lone silicon adatom on monolayer WS$_2$ by r2SCAN+rVV10 -> distance to the nearest S atom (at the easiest hop's saddle) 2.24 Å, height above the clean surface's outermost atom (at the easiest hop's saddle) 1.84 Å, Bader charge (at the easiest hop's saddle) 0.64 e, magnitude of its Hirshfeld spin moment (at the easiest hop's saddle) 0.19 μB
isolated Mn atom on a MoS$_2$ monolayer under 1.5% in-plane biaxial tensile strain by r2SCAN+rVV10 (remark: may depend on the cell and k-mesh; functionals disagree on its spin) -> distance to the nearest S atom (at its lowest site) 2.51 Å, height above the clean surface's outermost atom (at its lowest site) 1.65 Å, Bader charge (at its lowest site) 0.80 e, magnitude of its Hirshfeld spin moment (at its lowest site) 5.33 μB
single chlorine adatom supported on monolayer SnS$_2$ in the 1T phase by r2SCAN+rVV10 -> distance to the nearest S atom (at the easiest hop's saddle) 2.79 Å, height above the clean surface's outermost atom (at the easiest hop's saddle) 2.03 Å, Bader charge (at the easiest hop's saddle) -0.25 e, magnitude of its Hirshfeld spin moment (at the easiest hop's saddle) 0.60 μB
single boron adatom supported on monolayer ZrS$_2$ in the 1T phase by r2SCAN+rVV10 (remark: may depend on the cell and k-mesh) -> distance to the nearest S atom (at its lowest site) 1.90 Å, height above the clean surface's outermost atom (at its lowest site) -0.12 Å, Bader charge (at its lowest site) 0.98 e, magnitude of its Hirshfeld spin moment (at its lowest site) 0.00 μB